Simulation summary

compound; symmetry; expt.; functional; enthalpy of formation [eV atom⁻¹]
NiB; Cmcm; formation enthalpy = -46.4 kJ/mol (orthorhombic, 298 K); r²SCAN; -0.24
MgAl2O4; R32; MgAl2O4 (Fd-3m): formation enthalpy = -2299.1 kJ/mol, or -3.4041 eV/atom (298.15 K, oxide melt solution calorimetry); r²SCAN; -2.99
Heusler Ru2MnSi; Fm-3m; -; r²SCAN; -0.57
LaAlSn; Cmcm; -; r²SCAN; -0.61
BiBO3; R-3c; -; HSE; -1.84
LiTl2TaTe4; I-42m; -; r2SCAN+rVV10; -0.48
BiCuO2; C2/m; -; GGA-PBEsol; -0.86
SrCo2O4; P21/m; -; r2SCAN+U; -1.83